Computed values

DFT-r2SCAN run on La2Co3PtAs4 in P-4m2 finished: magnetic moment = 0.00 μ_B/atom
r2SCAN+rVV10 run on C8H2Cu2N12O in C2/c finished: hole effective mass along c = 1.3 m_0
DFT-r2SCAN run on FeNi5Zn2 in I4/mmm finished: Bader partial charge averaged over Fe sites = 0.52 e, Bader partial charge averaged over Ni sites = -0.18 e, Bader partial charge averaged over Zn sites = 0.20 e
r2SCAN+U run on Li4NiFeO6 in C2 finished: n(Ni 3d) per atom summed over filled states = 8.0, centroid of the occupied Ni 3d PDOS (E_VBM = 0) = -4.02 eV, n(Fe 3d) per atom summed over filled states = 5.9, centroid of the occupied Fe 3d PDOS (E_VBM = 0) = -3.91 eV, n(O 2p) per atom summed over filled states = 5.1, centroid of the occupied O 2p PDOS (E_VBM = 0) = -2.90 eV
r2SCAN shifted to the HSE06 gap run on ZnV2O6 in P-1 finished: E_onset (direct absorption, α = 1/μm) = 3.93 eV, calculated absorption onset energy minus bandgap = 0.26 eV, E_onset (direct absorption, α = 10/μm) = 4.24 eV, optical absorption coefficient for vertical transitions at a wavelength of 589 nm = 0.00 per μm, ideal solar cell efficiency η (thickness L = 0.5 μm, direct absorption) = 0.1 %
DFT-HSE06 run on CdSn2As2 in R-3m finished: calculated energy gap = 0.00 eV
r2SCAN+rVV10 run on BiSn3Te4 in R-3m finished: bare conduction-electron plasma energy E_p = 4.61 eV, minimum unscreened plasma energy over polarizations = 3.37 eV, lowest plasmon energy = 6.57 eV, Q_LSP (−ε′/ε″) at 633 nm = 0.89, opaque-surface solar absorptance α_sol = 28 %, visible light transmittance of a 10 nm film = 14 %
r2SCAN+U run on LiIn2NpCl6 in C2/m finished: formation energy from the elements = -1.73 eV/atom